First-principles data

Task: estimate the optB88-vdW on rev-vdW-DF2 geometries result for an ordered monolayer of the carboxylic acid C5H10O2 (R-COOH → RCOO* + ½ H2, R = butyl) on bare TiC(100) (4.29 molecules per nm², 2 per cell) (remark: not checked against measurements; noisy by about 0.05 eV).
Answer: bare-surface work function Φ_0 4.70 eV

Q: What does r2SCAN+rVV10 on rev-vdW-DF2 geometries give for an ordered monolayer of the alcohol C4H10O (R-OH → RO* + ½ H2, R = butyl) on bare Al(111) (3.63 molecules per nm², 1 per cell) (remark: not checked against measurements)?
A: The bare-surface work function Φ_0 is 4.17 eV.

Task: estimate the BEEF-vdW on rev-vdW-DF2 geometries result for an ordered monolayer of the sulfonic acid C18H38O3S (R-SO3H → RSO3* + ½ H2, R = octadecyl) on bare (111)-oriented iridium surface (3.93 molecules per square nanometre, with 1 in the computational cell) (remark: not checked against measurements).
Answer: bare-surface work function Φ_0 5.71 eV

Q: What does r2SCAN+rVV10 on rev-vdW-DF2 geometries give for an ordered monolayer of the carboxylic acid C7HF5O2 (R-COOH → RCOO* + ½ H2, R = pentafluorophenyl) on bare (110)-oriented tantalum surface (3.26 molecules per square nanometre, with 2 in the computational cell) (remark: not checked against measurements)?
A: The bare-surface work function Φ_0 is 4.99 eV.

Task: estimate the optB88-vdW on rev-vdW-DF2 geometries result for an ordered monolayer of the carboxylic acid C7HF5O2 (R-COOH → RCOO* + ½ H2, R = pentafluorophenyl) on bare (111)-oriented nickel surface (3.85 molecules per square nanometre, with 2 in the computational cell) (remark: not checked against measurements; noisy by about 0.05 eV).
Answer: bare-surface work function Φ_0 5.38 eV

Task: estimate the optB88-vdW on rev-vdW-DF2 geometries result for an ordered monolayer of the phosphonic acid C11H25O4P (R-PO(OH)2 → RPO3H* + ½ H2, R = 11-hydroxyundecyl) on bare (111)-oriented silver surface (3.97 molecules per square nanometre, with 2 in the computational cell) (remark: not checked against measurements; noisy by about 0.05 eV).
Answer: bare-surface work function Φ_0 4.81 eV

Task: estimate the optB88-vdW on rev-vdW-DF2 geometries result for an ordered monolayer of the thiol C10H5F17S (R-SH → RS* + ½ H2, R = 1H,1H,2H,2H-perfluorodecyl) on bare (111)-oriented palladium surface (3.81 molecules per square nanometre, with 1 in the computational cell) (remark: not checked against measurements; r2SCAN+rVV10's magnetism here may be an artefact; noisy by about 0.05 eV).
Answer: bare-surface work function Φ_0 5.59 eV

Task: estimate the optB88-vdW on rev-vdW-DF2 geometries result for an ordered monolayer of the sulfonic acid C12H26O3S (R-SO3H → RSO3* + ½ H2, R = dodecyl) on clean NiAl(110) surface (3.46 molecules per square nanometre, with 2 in the computational cell) (remark: not checked against measurements; noisy by about 0.05 eV).
Answer: bare-surface work function Φ_0 4.90 eV

Q: What does optB88-vdW on rev-vdW-DF2 geometries give for an ordered monolayer of the amine C6H7N (R-NH2 → RNH2*, R = phenyl) on bare Au(111) (4.58 molecules per nm², 2 per cell) (remark: not checked against measurements; noisy by about 0.05 eV; without the herringbone reconstruction)?
A: The bare-surface work function Φ_0 is 5.48 eV.

Task: estimate the BEEF-vdW on rev-vdW-DF2 geometries result for an ordered monolayer of the phosphonic acid C6H7O3P (R-PO(OH)2 → RPO3H* + ½ H2, R = phenyl) on bare β-Mo2N(001) (3.69 molecules per nm², 2 per cell) (remark: not checked against measurements; r2SCAN+rVV10's magnetism here may be an artefact).
Answer: bare-surface work function Φ_0 4.06 eV

Task: estimate the r2SCAN+rVV10 on rev-vdW-DF2 geometries result for an ordered monolayer of the amine C4H11N (R-NH2 → RNH2*, R = butyl) on clean θ-TaN(0001) (Ta-terminated) (5.38 molecules per square nanometre, with 2 in the computational cell) (remark: not checked against measurements).
Answer: bare-surface work function Φ_0 5.24 eV

Task: estimate the optB88-vdW on rev-vdW-DF2 geometries result for an ordered monolayer of the carboxylic acid C19H38O2 (R-COOH → RCOO* + ½ H2, R = octadecyl) on bare (0001)-oriented ruthenium surface (4.54 molecules per square nanometre, with 2 in the computational cell) (remark: not checked against measurements; noisy by about 0.05 eV).
Answer: bare-surface work function Φ_0 5.31 eV

Task: estimate the rev-vdW-DF2 result for an ordered monolayer of the thiol C18H38S (R-SH → RS* + ½ H2, R = octadecyl) on bare tetragonal W2N(001), of the β-Mo2N type (3.64 molecules per nm², 2 per cell) (remark: not checked against measurements).
Answer: bare-surface work function Φ_0 4.23 eV

Q: What does optB88-vdW on rev-vdW-DF2 geometries give for an ordered monolayer of the carboxylic acid C7H5F9O2 (R-COOH → RCOO* + ½ H2, R = 1H,1H,2H,2H-perfluorohexyl) on bare RuAl(110) (2.66 molecules per nm², 1 per cell) (remark: not checked against measurements; r2SCAN+rVV10's magnetism here may be an artefact; noisy by about 0.05 eV)?
A: The bare-surface work function Φ_0 is 4.91 eV.

Task: estimate the BEEF-vdW on rev-vdW-DF2 geometries result for an ordered monolayer of the phosphonic acid C10H6F17O3P (R-PO(OH)2 → RPO3H* + ½ H2, R = 1H,1H,2H,2H-perfluorodecyl) on bare Cu(110) (3.19 molecules per nm², 2 per cell) (remark: not checked against measurements).
Answer: bare-surface work function Φ_0 4.66 eV

Task: estimate the r2SCAN+rVV10 on rev-vdW-DF2 geometries result for an ordered monolayer of the amine C6H7N (R-NH2 → RNH2*, R = phenyl) on bare RuO2(110) (5.1 molecules per nm², 2 per cell) (remark: not checked against measurements; r2SCAN+rVV10's magnetism here may be an artefact).
Answer: bare-surface work function Φ_0 5.61 eV